DFT results

Task: estimate the HSE06-D3(BJ)//r²SCAN+rVV10 result for a neutral N atom on Si's site in 4H-SiC(0001) with an adlayer of H (0.98 nm² cell) (remark: r2SCAN+rVV10 missed its lab check; includes a rearrangement of the surface; the dopant has lost some of that site's bonds).
Answer: segregation energy from the fifth atomic layer to the top atomic layer (negative if favourable) -2.21 eV and segregation energy from the fifth atomic layer to the third atomic layer (negative if favourable) -0.31 eV

Task: estimate the RPBE result for magnesium at the coincidence-lattice interface of copper (111) with the (0001) face of β-phase Si3N4 (one solute atom per 0.50 nm², matched at 9:1 surface cells, rotated by 0°, Si3N4 strained by -0.3% and -0.3%) (remark: the same calculation in r2SCAN missed its lab check; an idealized interface, with no sites tried inside the Si3N4; the conductor would break within itself first; the fracture surfaces are metastable; includes a transfer of charge that parted faces wouldn't have).
Answer: Rice-Wang change in the work of separation per solute atom (negative if embrittling) (solute on the Si3N4 fracture surface) -0.28 eV

Task: estimate the rev-vdW-DF2 result for the surface reaction CO* → C* + O* over the Al-terminated (110) plane of Al3Ti (remark: not checked against measurements).
Answer: reaction energy (each species adsorbed separately) -1.20 eV

Task: estimate the r2SCAN meta-GGA result for an O atom (bonded to 1 In and 3 Zn; 3.47 Å from the defect) at an O vacancy (charge 0; the missing O was bonded to 1 In and 3 Zn; nearest metals Zn at 1.7 Å, In at 1.9 Å, Zn at 2.1 Å, Zn at 2.4 Å and Zn at 3.2 Å) in amorphous oxide of In and Zn in the atomic ratio 1:3 (remark: such values missed their lab check; a learned potential made the glass; it may ionize in a larger cell).
Answer: quadrupole coupling C_Q of ¹⁷O -2.62 MHz and field-gradient asymmetry η 0.66

Q: What does r²SCAN+rVV10 give for a Cl atom (in Cl3Hf; bonded to Hf, and to Mo of the surface; one of 2 alike) of the adsorbed product of the step HfCl4 → HfCl3* + Cl* on pristine Mo(110) (coverage 0.89 per nm²) (remark: the product may have lower forms)?
A: The bond length Cl-Hf is 2.43 Å, the bond length Cl-Mo (to the surface) is 2.58 Å and the height above the adsorbate-free surface's top heavy atom is 2.7 Å.

Q: What does RPBE//rev-vdW-DF2 give for Ru(CH3C(CH)C(CH2)CH3) adsorbed on Ru(10-11) (remark: the same calculation in rev-vdW-DF2 missed its lab check)?
A: The formation energy (against Ru(s), CH4(g) and H2(g)) is 6.55 eV.

Task: estimate the transition-state theory on r²SCAN-D4//PBE0-D3(BJ) with Lindemann falloff result for the gas-phase reaction cyclo[C(CH3)(SiH3)CHCHCHCH] → cyclo[C(CH2)CHCHCHCH] + SiH4 (remark: the same calculation in ωB97M-V missed its lab check on main-group rates).
Answer: log10 of the rate constant in s⁻¹ (300 °C, in 100 Pa of N2) -12.2

Task: estimate the a mean-field microkinetic model on RPBE//rev-vdW-DF2 (worse than guessing on published processes) result for thermal ALD of rhodium films on Rh(111) from the β-diketonate precursor Rh(acac)(CO)2 with Si2H6 as the second reactant (doses: 10 Pa for 2 s then 100 Pa for 10 s, with 5 s purges, acac: acetylacetonate) (remark: this model missed its lab check; the model has no sink for the precursor's carbon, so any that stays limits growth; saturation is unsure, as dense layers rebuild the surface; no growth of Rh, with solid RhSi favoured; that may be false, as this functional puts deposition too far uphill).
Answer: net Rh growth per cycle (200 °C) 0.00 atoms/nm², net Rh growth per cycle (300 °C) 0.00 atoms/nm² and net Rh growth per cycle (400 °C) 0.00 atoms/nm²

Task: estimate the B2GP-PLYP-D3(BJ)//ωB97X-D3(BJ) result for gas-phase negative ion formation via e⁻ + ZrCl(NH2)3 → Zr(NH2)3⁻ + Cl (remark: not checked against measurements).
Answer: thermochemical threshold energy at 0 K 5.07 eV

Task: estimate the scalar-relativistic r²SCAN result for a neutral Ca atom interacting with a neutral Ba atom in vacuum (lowest electronic state found, the interaction energy over the bare nuclei's repulsion) (remark: not checked against measurements).
Answer: screening function (0.7 Å apart) 0.0274, screening function (0.8 Å apart) 0.0201, screening function (0.9 Å apart) 0.0153, screening function (1 Å apart) 0.0117, screening function (1.1 Å apart) 0.00879 and screening function (1.2 Å apart) 0.00661

Q: What does rev-vdW-DF2//r²SCAN+rVV10 give for trimethylaluminium adsorbed on a full inhibitor layer of (dimethylamino)trimethylsilane (bound by SiMe3(NMe2) + H* → SiC3H9* + C2H7N; 2.8 per nm²) on amorphous SiO2 with 4.1 OH per nm² (1.45 nm² cell) (remark: not checked against measurements; one patch of a glass that a learned potential made; the slab has a lower form)?
A: The molecular adsorption energy (negative if bound) is -0.47 eV.

Q: What does DD-PBE0 on HSE06 geometries give for Si at the Hf position in o-hafnium oxide in #29 (charge +1, spin 1/2, about C1 symmetry, nucleus: O with 1 Si at 1.78 Å and 2 Hf at 2.48 to 2.72 Å, with the most spin) (remark: the electron may be partly the host's own)?
A: The isotropic ¹⁷O hyperfine coupling a is -46.8 MHz, the axial ¹⁷O hyperfine coupling b (A∥ = a + 2b) is -111 MHz, the quadrupole coupling eQVzz/h of ¹⁷O is -10.7 MHz and the net spin on the atom (in its Voronoi cell) is 0.709 electrons.

Q: What does r²SCAN+rVV10 give for a free-standing (110)-cut slab of CaF₂-type CeO2 (Fm-3m) containing 8 cation planes (with 2 × (O replaced by 2 F) on each face per 42 Å² cell) (remark: not checked against measurements)?
A: The mean bond length of F bound to 1 cation (at the surface) is 2.02 Å, the mean Bader charge of F bound to 1 cation (at the surface) is -0.61 e, the mean bond length of F bound to 3 cations (at the surface) is 2.43 Å, the mean Bader charge of F bound to 3 cations (at the surface) is -0.76 e, the mean bond length of O bound to 3 cations (at the surface) is 2.23 Å and the mean Bader charge of O bound to 3 cations (at the surface) is -1.11 e.

Task: estimate the rev-vdW-DF2 result for Hf in place of one Si atom 4.4 Å below the Si-terminated tetragonal MoSi2(112) surface (remark: this method missed its lab check on pure metals).
Answer: substitution energy (Hf taken from solid Hf, Si returned to solid Si) 1.07 eV

Task: estimate the r²SCAN+rVV10 result for the etch step CH2F2(g) → CH2F (on 1 O) + F (on 1 Al) (CH2F2 breaking its C-F bond) on pristine (0001) facet of α-Al2O3 (1.37 nm² cell) (remark: not checked against measurements).
Answer: activation barrier (from the adsorbed state) 0.76 eV, transition-state energy (relative to the separated reactants) -0.20 eV and reverse barrier 1.94 eV

Task: estimate the B2GP-PLYP-D3(BJ)//ωB97X-D3(BJ) result for H⁻ production by DEA to gas-phase FeH(CO)4 with Fe(CO)4 as the neutral fragment (remark: not checked against measurements; the double hybrid and the other functionals disagree; a ground state's spin is unsure; spin-contaminated).
Answer: thermochemical threshold energy at 0 K 2.58 eV

Q: What does HISS give for the oxygen vacancy near the interface between a HfO2/SiO2 stack and Si0.75Ge0.25(001) strained to the silicon lattice (0.1 Å into the amorphous SiO2 from interface 1, the upper (001) face of Si0.75Ge0.25 against SiO2, at a site bonded to 2 Si) (remark: one site in one model; one charge is only metastable; the same calculation in HSE06 missed its lab check)?
A: The transition level above valence band of Si0.75Ge0.25 (0/-1) is 3.16 eV, the transition level above valence band of Si0.75Ge0.25 (0/-2) is 2.37 eV and the transition level above valence band of Si0.75Ge0.25 (-1/-2) is 1.58 eV.

Q: What does r²SCAN+rVV10 on rescaled PBEsol geometries give for the (5 5 -1) free surface of Cu (copper) in #225 (unreconstructed, vicinal to (110)) (remark: not checked against measurements)?
A: The surface energy is 2.08 J/m2.

Q: What does HSE06 hybrid DFT give for an O vacancy in zircon-type hafnium silicate (charge +1, spin 1/2, about Cs symmetry, nucleus: Hf with 7 O at 2.06 to 2.22 Å, 3.12 Å from the atom with the most spin) (remark: this charge is never the stable one; the isotropic part lacks core polarization)?
A: The isotropic ¹⁷⁷Hf hyperfine coupling a is -6.88 MHz and the axial ¹⁷⁷Hf hyperfine coupling b (A∥ = a + 2b) is 1.73 MHz.

Q: What does PBE0-D3(BJ)//ωB97X-D3(BJ) give for the gas-phase dissociation GeFCl2 → GeCl2 + F (remark: not checked against measurements)?
A: The bond dissociation energy at 0 K is 3.14 eV.

Task: estimate the PBE0-D3(BJ)//ωB97X-D3(BJ) result for gas-phase ligand exchange between ZrF4 and SiH2Cl2 to form ZrClF3 and SiH2ClF (remark: not checked against measurements).
Answer: activation enthalpy at 298 K (from separated reactants, singlet path) 33.1 kJ/mol

Q: What does r2SCAN meta-GGA give for an H2O impurity (one molecule, intact or as two OH) in amorphous 1:3:6 In-Ga-Zn oxide (charge 0, as two hydroxyls, with O bonded to Ga at 1.94 Å, Zn at 1.97 Å, Zn at 2.25 Å, and O bonded to Zn at 1.95 Å, Zn at 1.97 Å) (remark: a learned potential made the glass)?
A: The highest harmonic wavenumber of the defect's atoms, with the host held is 3721 cm-1 and the mean Bader charge of that O is -1.29 e.

Task: estimate the CCSD(T)//PBE0-D3(BJ) result for the gas-phase reaction MoHBr4 → MoBr3 + HBr (remark: not checked against measurements).
Answer: reaction enthalpy at 298 K 56.1 kJ/mol

Task: estimate the harmonic transition-state theory on optB88-vdW//rev-vdW-DF2 result for the reaction Ir(CH2CHCH2)(CO)3* → Ir(CO)3* + CH2CHCH2* on Ir(211) (remark: the same calculation in rev-vdW-DF2 missed its lab check on barriers; it probably has a faster way to split).
Answer: log10 of the forward rate constant in s⁻¹ (200 °C) 10.6, log10 of the forward rate constant in s⁻¹ (300 °C) 11.0, log10 of the forward rate constant in s⁻¹ (400 °C) 11.4, log10 of the backward rate constant in s⁻¹ (300 °C, per site at unit coverages) -11.5 and log10 of the reaction probability per collision from the gas (300 °C) 0.0